Simulation summary

GGA-PBEsol run on Rb₂UBr₆ (Fm3̄m, no. 225), ε_biax = +4.5% in the (001) plane, all other strains zero finished: magnetic moment = 0.22 μB/atom